Simulation summary

AlZr$_{3}$ [No. 221], randomly placed Al atoms on Zr sites, 5.8 defects per 100 lattice sites, i.e. 8% of the Zr sublattice / PBEsol / typical distance from Al to the nearest Al 3.06 Å / typical distance from Al to the nearest Zr 2.99 Å / typical distance from Zr to the nearest Zr 3.00 Å